Simulation summary

Formula & Space group & Theory & Result & experiment \\
\hline
TlInO2F2 & Fdd2 & r²SCAN & volume 13.3 Å³ per atom & - \\
LiLaCdAs2 & P3m1 & r²SCAN & formation energy -1.09 eV per atom & - \\
Cs2CaCoO4 & Pmn2_1 & r2SCAN+U & volume 19.7 Å³ per atom & - \\
bismuth sesquioxide (Bi2O3) & Cm & optB86b-vdW & theoretical band gap 1.28 eV & Bi2O3 (phase not stated): band gap = 2.8 eV (300 K, direct) \\
Cs6PdSbBr & P-6 & the learned potential PET-MAD, at its own relaxed structure and not DFT's & volume, as a learned potential alone relaxes it 48.80 Å³ per atom; formation energy, as a learned potential alone relaxes it -0.650 eV per atom; energy above rivals, as a learned potential alone relaxes it 51 meV per atom & - \\
PdPt3 & I4/mmm & GGA-PBE & density 18.51 g/cm³; energy above competing phases -3 meV/atom; cohesive energy 5.10 eV/atom; states at Fermi level 2.17 per eV per atom & - \\
Rb2MnF5 & P4/mmm & HSE06 & theoretical band gap 4.10 eV & - \\
CsAuI4 & P2_1/c & r2SCAN+rVV10 & volume 42.7 Å³ per atom & - \\